orthorhombic ZnSnO₃ (Amm2, #38) / LDA / volume 15.9 Å³ per atom
CaInN (P4/nmm) / PET-MAD-S 1.6 (machine-learned potential) / volume 18.4 Å³ per atom
orthorhombic CoNiCuAl₃ (Amm2, #38) / r2SCAN / volume 12.3 Å³ per atom
rhombohedral CaNi₄O₈ (R3̄m, #166) / HISS / volume 11.7 Å³ per atom